First-principles data

* intermetallic Ag5CuSn2 in No. 25, +3% [100] uniaxial strain: GGA-PBE (remark: doubtful) E_strained − E_unstrained 2.915 meV atom⁻¹
* Al2AsN in No. 156: GGA-PBE heat of formation -0.51 eV/atom
* palladium nickel silicide (PdNiSi2) in No. 31: PET-OMat-S (machine-learned potential) Hill shear modulus 55.59 GPa, Young's modulus (Voigt–Reuss–Hill average) 148.4 GPa
* Ge4Si3Zr in No. 156: GGA-PBE heat of formation 0.15 eV/atom
* HgCd3S2Se2 in P3m1: SevenNet-0 (machine-learned potential) Hill shear modulus 13.40 GPa, Young's modulus (Voigt–Reuss–Hill average) 36.66 GPa, stiffness matrix element C11 66.23 GPa, stiffness matrix element C12 40.49 GPa, stiffness matrix element C13 33.25 GPa, stiffness matrix element C33 71.32 GPa
* SSeSn2, 2D sheet, in the unit cell of Ge2SSe: LDA ionization potential (IP) 4.32 eV
* PdFe3 in Fm-3m: EAM (force field) bulk elastic modulus 183 GPa
* MgCu6O7 in C2/m: GGA-PBEsol density of states within about 0.4 eV of the Fermi energy 0.678 states/eV per atom, near-E_F spin polarization -4.99 %, max. atomic spin moment m_s 0.272 Bohr magnetons
* cadmium mercury zinc sulfide (CdHgZn2S4) in No. 156: MACE-MPA-0 (machine-learned potential) mean atomic volume 23.3 Å³/atom
* TlCl (thallium monochloride) in No. 225: rSCAN Hill shear modulus 6.74 GPa, Young's modulus (Voigt–Reuss–Hill average) 18.40 GPa, stiffness matrix element C11 49.52 GPa, stiffness matrix element C12 9.35 GPa, stiffness matrix element C44 2.55 GPa; vs measured: TlCl (Pm-3m): shear modulus = 9.2 GPa, Young's modulus = 24 GPa
* intermetallic WPt in No. 51: r²SCAN heat of formation -0.24 eV/atom
* intermetallic PdNiAg2Sn4 in No. 164: vdW-DF-C09 density of states within about 0.2 eV of the Fermi energy 0.410 states/eV per atom
* strontium zirconium nitride (SrZrN2) in No. 166, under biaxial strain of -0.8% in the (0001) plane: GGA-PBE E_strained − E_unstrained 2.198 meV atom⁻¹, direction-averaged in-plane stress σ_ip (positive for tension) -2.915 GPa
* zirconium niobium molybdenum carbide (Zr2NbMo2C5) in No. 139: PET-MAD-S 1.6 (machine-learned potential) (remark: without LO-TO splitting) highest-frequency Γ mode without LO–TO splitting 660 1/cm
* La3Ti2N3O4 in I-4m2: PBEsol+SOC calculated E_gap 0.90 eV
* Heusler AlNbRu2: RPBE heat of formation -0.68 eV/atom